Computed values

compound	space group	theory	result
Li2CrOsO6	P21/c	HSE06	calculated lowest direct bandgap 0.97 eV
AcMn$_2$I$_8$	C2/m	r2SCAN+U+rVV10	calculated lowest direct bandgap 0.98 eV; calculated E$_g$ (with SOC) 0.83 eV
Tl$_3$AtF$_2$	P2$_1$/m	r2SCAN+rVV10	calculated lowest direct bandgap 2.62 eV; calculated E$_g$ (with SOC) 1.73 eV; calculated smallest same-k valence-to-conduction gap with SOC 1.79 eV
Sr2NiMoO6	Fm-3m	HSE06	calculated lowest direct bandgap 3.62 eV